rhombohedral Bi2Se3 (space group R-3m), interstitial As; DD-RSH-CAM; shortest As–Se separation, defect charge +3: 2.68 Å; shortest As–Se separation, defect charge -1: 2.34 Å
protonolysis reaction Ga(CH3)(OH)2(g) + H2O(g) → Ga(OH)3(g) + CH4(g); ωB97X-D3(BJ); interatomic distance R(Ga-O) of the newly created bond in the first product: 1.78 Å; Ga–O Mayer bond order in the first product (new bond): 1.16; Ga Hirshfeld charge (first product): 0.69 e; H-C bond length in the second product (bond formed by the reaction): 1.10 Å; H–C Mayer bond order in the second product (new bond): 1.00
the product complex of the gas-phase reaction Hf(MeCp)2(CH3)2 + SiH(NH2)3 → HfH(MeCp)2(CH3) + Si(CH3)(NH2)3, singlet; second reactant: a molecular model of a hydride on nitride; surface modeled: silicon nitride; ωB97X-D3(BJ); Si-C bond distance (bond that forms during the reaction): 1.86 Å; Si-C MBO (bond formed on reaction): 1.16
CHN(CH)CHCHN adsorbed on the Co/Si-terminated CoSi2(110) surface; rev-vdW-DF2; shortest C-Si distance (adsorbate C, surface Si): 1.85 Å; shortest C-Co distance (adsorbate C, surface Co): 2.17 Å; shortest N-Si distance (adsorbate N, surface Si): 1.77 Å; longest C–N bond in the adsorbed species: 1.44 Å; C-C bond length of the adsorbed species: 1.34 Å
near-interface O_As in an Al2O3/In0.5Ga0.5As(001) stack with an As-terminated In0.5Ga0.5As surface, 4.4 Å into the In0.5Ga0.5As from interface 1, the upper As-terminated (001) face of In0.5Ga0.5As against Al2O3, at a site bonded to 2 Ga + 2 In, Fermi level at the VBM of In0.5Ga0.5As, against O2 molecules and grey As; r²SCAN (remark: one site in one model; not checked against measurements); formation energy of the defect with charge q = +1: -0.67 eV; formation energy of the defect with charge q = 0: -0.25 eV
exchange reaction Ta(CH3O)5(g) + Zn(C2H5)2(g) → Ta(C2H5)(CH3O)4(g) + Zn(C2H5)(CH3O)(g); r2SCAN-D4//ωB97X-D3(BJ) (remark: not checked against measurements); ΔrH(298 K): 75.2 kJ/mol
hydroxylated m-HfO2(-111) surface with 2.3 nm⁻² terminal OH, 2.3 nm⁻² bridging OH and 2.3 nm⁻² H2O, reaction O-H* + TiCl4 → O-TiCl3* + HCl (first ligand exchange), A_cell = 1.31 nm²; r2SCAN+rVV10 (remark: this method missed its lab check on barriers; a lower path may exist; other bonds change too); barrier height ΔE‡ referenced to the adsorbed reactant state: 0.95 eV; saddle-point energy relative to the reactant asymptote: -1.25 eV; ΔE‡_rev (from an intermediate): 0.99 eV; overall energy barrier including desorption (largest rise from any state to a subsequent one): 0.95 eV
zinc-blende ZnS(110), one H2S per top Zn site, one third split into SH and H, reaction S-H* + TiCl4 → S-TiCl3* + HCl (first ligand exchange), in-plane supercell area 1.22 nm²; r2SCAN+rVV10 (remark: the reference surface relaxed to a lower form); zero-point vibrational energy (ZPVE) correction to the barrier height, measured from the adsorbed state: -0.07 eV; difference in zero-point energy between the transition state and the separated reactants: -0.05 eV; zero-point vibrational contribution to ΔE_ads in the pre-reaction state: 0.02 eV; zero-point vibrational energy (ZPVE) correction to the reaction energy between separated reactants and separated products: -0.04 eV
α-quartz SiO2(10-10) at 7.6 vicinal silanol groups/nm², etch step (*O)3Si(OH) + HF(g) → (*O)2SiF(OH) + *OH (HF breaking the Si-O back bond, with a neighbouring group of the surface as the proton's relay), A_cell = 1.31 nm²; HSE06-D3(BJ)//r2SCAN+rVV10 with a ωB97M-V cluster correction (remark: not checked against measurements); E_ads = E(surface + reactant) − E(surface) − E(reactant): -0.63 eV; reaction energy from separated reactants to product: -0.09 eV
aqueous cleavage of the Si-Si bond of SiH(OSiH3)(SiH3)-SiH3 (a cluster model of silicon's native oxide) by HF2⁻ with NH4⁺, 3 extra explicit H2O, [preassociated etchant] = 1 M, associative mechanism; LC-ωPBE-D3(BJ)/SMD//B3LYP-D4 (remark: this method missed its lab check; the change with temperature is unreliable; B3LYP-D4 and ωB97M-V disagree, so the saddle may be misplaced); log10 of the pseudo-first-order Eyring rate constant per bond in s⁻¹ at 80 °C and 1 mol/L preassociated etchant: -2.9
amorphous In-Ga-Zn-O (In:Ga:Zn = 3:2:1), Ga atom (with a share of the trapped electrons; neighbours O at 1.90 and 1.90 Å; nearest metal Zn at 2.55 Å; 2.42 Å from the defect) at an O vacancy holding one H (charge -1; as H on metal; the missing O was bonded to 2 In and 1 Ga; nearest metals In at 1.9 Å, In at 2.1 Å, Ga at 2.4 Å, Ga at 3.3 Å and Ga at 3.4 Å); r²SCAN (remark: such values missed their lab check; a learned potential made the glass; it may ionize in a larger cell; metals trap two of the electrons, and in HSE06 such forms are almost never as stable as charge +1); C_Q (e²qQ/h) of ⁷¹Ga: 48.3 MHz; quadrupolar asymmetry parameter ηQ: 0.47
gaseous ethanol (EtOH), O atom (bonded to H and C), in the isolated-molecule limit; all-electron r2SCAN ΔSCF on r2SCAN+rVV10 geometries; ΔBE(O 1s) vs. gas-phase H2O (reference O bonded to 2 H): -1.12 eV
zinc-blende GaAs, vacancy–nitrogen defect pair (Vac(Ga)–N(As)), charge -3, C3v symmetry, local vibrational mode: the highest of 2, 2-fold degenerate; r²SCAN; fraction of the mode's kinetic energy localized on the defect's N atom: 0.92; maximum kinetic energy distribution (KED) fraction among the 3 gallium atoms 1.93 Å from the defect's nitrogen: 0.03; fraction of the mode's kinetic energy on a Ga atom 1.93 Å from the defect's N atom (2nd largest fraction among 3 such atoms): 0.03; squared amplitude of the normalised mass-weighted eigenvector on a Ga atom 1.93 Å from the defect N, 3rd largest of 3 such values: 0.03
unsupported (-111) nanosheet comprising 6 cationic layers of m-ZrO2 (P21/c), clean film with 1 Ba on the Zr sublattice and 1 O vacancy per cell (A = 44 Å²), Ba in the second-outermost cation layer; r2SCAN+rVV10 (remark: not checked against measurements; the k-mesh can miss a band edge); ionisation energy at the face closer to the dopants: 6.44 eV; ionisation energy of the far face: 6.85 eV; E_vac − E_CBM at the surface near the dopants: 2.79 eV; EA (far face): 3.20 eV; calculated bandgap energy (counting any surface states): 3.65 eV
bare β-Si3N4 (0001) surface, C atom (bonded to 3 H and C; one of 4 alike) of intact adsorbed Hf(NEtMe)4, coverage = 0.67/nm2; r2SCAN on r2SCAN+rVV10 geometries (remark: the surface is metastable, as it has a lower form; partly dissociated, with a bond stretched by over 18%); ground-state partial charge on C from Bader analysis: -0.04 e; Bader charge on core-ionised C, counting the hole's positive charge: -1.11 e; number of electrons gained by the adsorbate on core-hole formation from Bader analysis, which overestimates the charge transfer: 0.13; full span of initial-state C 1s XPS shifts within the set of like atoms (highest − lowest): 0.25 eV
2H-AlN, zirconium–zirconium defect pair (Zr(Al)–Zr(Al)), lowest-energy structure taken separately for each charge; HSE06 (remark: the spin is unsure; its two charges lie on unlike sites or axes; not checked against measurements); (+1/0) charge transition level above the VBM at -1.5% hydrostatic volume change: 4.018 eV; (+1/0) charge transition level above the VBM at +1.5% hydrostatic volume change: 4.032 eV; defect level E(+1/0) − Ev, (001) biaxial strain of -2%: 4.514 eV; defect level E(+1/0) − Ev, (001) biaxial strain of +2%: 3.626 eV; (+1/0) charge transition level above the VBM at -1% strain under uniaxial stress along [100], most favorable defect orientation: 4.137 eV; (+1/0) charge transition level above the VBM at +1% strain under uniaxial stress along [100], most favorable defect orientation: 3.955 eV
amorphous In-Ga oxide (In:Ga = 1:2), Ga atom (bonded to 4 O; to 5 O without the defect; 2.92 Å from the defect) at an O vacancy (charge 0; the missing O was bonded to 3 Ga; nearest metals Ga at 1.5 Å, In at 2.2 Å, Ga at 2.8 Å, Ga at 2.9 Å and Ga at 3.4 Å); r²SCAN (remark: not checked against measurements; a learned potential made the glass; with the core hole its sign may differ); initial-state Ga 1s core-level shift (CLS) from the mean Ga binding energy in the defect-free film: 0.57 eV; initial-state Ga 1s core-level shift (CLS) from the same atom's binding energy in the pristine structure: 0.20 eV
Si4O5N2/Si(001) interface, Si atom (bonded to 2 O at 1.66 to 1.75 Å, 1 N at 1.72 Å and 1 Si at 2.58 Å; 1.8 Å from the defect's centre; 1.3 Å into the amorphous Si4O5N2 from the interface) at an N vacancy (charge +1; 0.4 Å into the amorphous Si4O5N2 from the interface) in a stack; PBEsol ΔSCF on HSE06 geometries (remark: atoms' shifts narrowly missed their lab check; one small model of the interface; atoms move off their sites; the frozen core made Si's shifts 12% too large in test molecules); Si 2p binding energy shift with respect to the same atom without the defect: 0.45 eV; initial-state contribution to the Si 2p core-level shift relative to the same atom without the defect: 1.23 eV; Si 2p ΔBE, final-state part (with defect minus without, same atom): -0.78 eV
a Si dangling bond (backed by two O and one Si) near the interface of SiO2 on Si0.75Ge0.25(110) strained to Si, 1.4 Å into the amorphous SiO2 from interface 1, total charge 0, reaction: Si-F + H2O → Si-OH + HF; HISS + transition-state theory with a kT/h prefactor (remark: one path at one site in one model; an end point may not be fully relaxed; the path dips below its start; the reactants have a lower arrangement; not checked against measurements); base-10 logarithm of the zero-point-corrected forward rate in s⁻¹ at 125 °C: 7.5; base-10 logarithm of the zero-point-corrected forward rate in s⁻¹ at 400 °C: 9.9
wurtzite CdSe (space group P63mc), Re on Cd's site; r2SCAN+rVV10; net atomic charge of Re from Bader analysis, defect charge state +3: 1.07 e; net atomic charge of Re from Bader analysis, defect charge state +1: 0.84 e; net atomic charge of Re from Bader analysis, defect charge state 0: 0.76 e
clean TiN(100) slab, surface N atom (bonded to 5 Ti, and to Ti of the adsorbate; level with the adsorbate-free surface's top heavy atom) beside intact adsorbed TiF4, coverage = 0.86/nm2; r2SCAN ΔSCF on r2SCAN+rVV10 geometries (remark: its lab check passed, but had no case like this); N 1s core-level binding energy (CLBE, Fermi-level reference, aligned to one measured peak): 397.63 eV; N 1s relative binding energy (substrate line set to zero): 0.42 eV; N 1s BE shift from the substrate line (initial-state part only): 0.34 eV; ΔBE_final(N 1s) vs. substrate peak: 0.08 eV
interstitial silicon just below the ruthenium (10-11) surface, 1.5 Si atoms/nm², lowest-energy site 2.15–4.3 Å below the surface; rev-vdW-DF2 (remark: metastable, as a structure with a displaced host atom lies over 1 eV lower); vibrational wavenumber of Si in the frozen host (lowest of its three modes): 273 cm-1; intermediate frequency among the three frozen-host vibrational modes of the silicon atom: 464 cm-1; highest of three vibrational eigenfrequencies with only the Si atom free to move: 476 cm-1
zircon-type HfSiO4, hydrogen–yttrium defect pair (H(i)–Y(Hf)), charge 0, atom: Si with 4 O at 1.60 to 1.69 Å, 2.2 Å from the defect; r²SCAN; ground-state q_Bader(Si): 3.18 e; shift in the QTAIM atomic charge of Si from its value in the defect-free crystal: -0.01 e
CH3CH2O adsorbed on Ir(111) precovered with 2.5 Me-amd per nm², 1.61 nm² cell, Me-amd: N,N'-dimethylacetamidinate; optB88-vdW//rev-vdW-DF2 (remark: the same calculation in rev-vdW-DF2 missed its lab check on clean surfaces); E_f [CH4(g)/H2O(g)/H2(g) reference]: 1.34 eV
amorphous In-Ga-Zn-O (In:Ga:Zn = 1:4:1), O atom (bonded to 3 Ga; 3.43 Å from the defect) at an O vacancy (charge +2; the missing O was bonded to 3 Ga; nearest metals Ga at 2.4 Å, Ga at 2.8 Å, Ga at 2.9 Å, Ga at 3.2 Å and Ga at 3.3 Å); LAK on r2SCAN geometries (remark: such values missed their lab check; a learned potential made the glass; includes a lasting rearrangement of the glass); ¹⁷O C_Q: 5.58 MHz
CH3OH(a) → CH3O(a) + H(a) on the Mo(110) surface with a preadsorbed chlorine density of 5.3 atoms/nm², slab cell with a surface area of 1.12 nm²; rev-vdW-DF2 (remark: this method missed its lab check on clean surfaces' barriers; the layer rearranges into a higher form than its reference, and a lower one may exist; any barrier to entering the layer is left out); transition-state energy referenced to the vapor-phase reactant: -0.19 eV
amorphous oxide of In and Zn in the atomic ratio 5:1, O atom (of a hydroxyl; neighbours In at 2.12 Å (which has 6 O), In at 2.24 Å (4 O), In at 2.50 Å (6 O); H at 1.003 Å; 1.0 Å from the defect) at interstitial H (charge -1; as a hydroxyl; nearest metals Zn at 2.4 Å, In at 2.6 Å, In at 2.9 Å, In at 3.0 Å and In at 3.0 Å); r2SCAN ΔSCF (remark: a learned potential made the glass; the structure isn't a minimum in HSE06; it may ionize in a larger cell; metals trap two of the electrons, and in HSE06 such forms are almost never as stable as charge +1; includes a lasting rearrangement of the glass; without the cell's charged background, about 0.2 eV higher per unit of positive charge); O 1s BE shift vs. mean O BE of the defect-free film: 0.92 eV
gas-phase protolysis Sc(Me-amd)3 + CH3OH → Sc(Me-amd)2(CH3O) + HMe-amd, HMe-amd: N,N'-dimethylacetamidine, Me-amd: N,N'-dimethylacetamidinate; transition-state theory with Eckart tunneling on PBE0-D3(BJ)//ωB97X-D3(BJ) (remark: the same calculation in ωB97M-V missed its lab check on rates; overstated, as the saddle lies below the reactants); log10 k_HPL at 100 °C (k in cm³/molecule/s): -9.8; log10 k_HPL at 200 °C (k in cm³/molecule/s): -10.9; log10 k_HPL at 300 °C (k in cm³/molecule/s): -11.7; log10 k_HPL at 400 °C (k in cm³/molecule/s): -12.2
rhombohedral LaAlO3 (space group R-3c), Si on Al's site next to a vacancy of O, charge +1, atom: Al with 5 O at 1.84 to 1.88 Å, 2.0 Å from the defect; HSE06 ΔSCF on r2SCAN geometries (remark: such values missed their lab check, which had only other elements); ΔBE(Al 2p) vs. defect-free bulk: -0.11 eV
gaseous Mg(SiMe3)2⁻, doublet, anion of: bis(trimethylsilyl)magnesium; ωB97X-D3(BJ); centre-to-ligand Mg–Si distance: 2.646 Å; Si–Mg–Si interatomic angle: 108 °
monoclinic Hf0.5Zr0.5O2 (P21/c) missing 3.12% of its O atoms, with the resulting vacancies uncompensated, coherent with the (111) plane of the polar phase at 0% biaxial strain, in its own most stable orientation, one SQS supercell (Hf16Zr16O62); r²SCAN (remark: not checked against measurements; the monoclinic phase is strongly distorted); energy above the polar Pca2_1 film: 34.0 meV per formula unit
gaseous As(NEt2)2(OH), name: bis(diethylamino)(hydroxy)arsine; binary-encounter-Bethe (BEB) theory on G0W0 levels//ωB97X-D3(BJ) (remark: this method missed its lab check); peak electron-impact TICS: 34.6 Å²